DFT results

According to r2SCAN, tetragonal In₅PdZr [P4/mmm] has a cell volume per atom of 22.2 Å^3/atom.